Computed values

TaCoSi [F-43m] was studied in MS2, where its effective mass of electrons equals 1.50 m_e.
Al2B3P4Sb [No. 160] was studied in optB88-vdW, where its effective mass of electrons equals 0.37 m_e.
Li6S2Se [I4/mmm] was studied in LDA (VWN) (remark: doubtful), where its effective mass of electrons equals 0.39 m_e.
PdSnSeS2 [No. 12] was studied in SCAN+rVV10, where its effective mass of electrons equals 0.35 m_e.
Within N12, Li2SOH2 [No. 31] is found to have an effective mass of electrons of 0.60 m_e.
In4GaAl3As8 [No. 119] was studied in PBEsol, where its effective mass of electrons equals 0.03 m_e.
CsLiSe [No. 129] was studied in PBEsol (remark: doubtful), where its effective mass of electrons equals 0.60 m_e.
Within r2SCAN, GdSc3In2N6 [No. 156] is found to have an effective mass of electrons of 0.35 m_e.